Computed values

Q: What does r2SCAN+U give for Ca2TaMoO6 [P21/c, #14]?
A: The net spin moment is 0.00 μ_B/atom.

Q: What does r2SCAN give for V2RhPd8 [C2/m, #12]?
A: The net spin moment is 0.23 μ_B/atom.

Task: estimate the r2SCAN+U+rVV10 result for CoSn2F6·6H2O [P-1, #2].
Answer: net spin moment 0.11 μ_B/atom

Q: What does r2SCAN give for Fe12GaSi3 [R-3m]?
A: The net spin moment is 1.71 μ_B/atom.